Calculated properties

formula; symmetry; functional; result
TiTa4C5; I4/mmm, tetragonal; r²SCAN; formation enthalpy -0.78 eV per atom
MoCoP2; P63/mmc; r²SCAN; "mass per unit volume 6.90 g/cc; ΔE vs. competing phases -13 meV atom⁻¹; cohesive energy 4.90 eV per atom; DOS at EF 0.45 per eV per atom"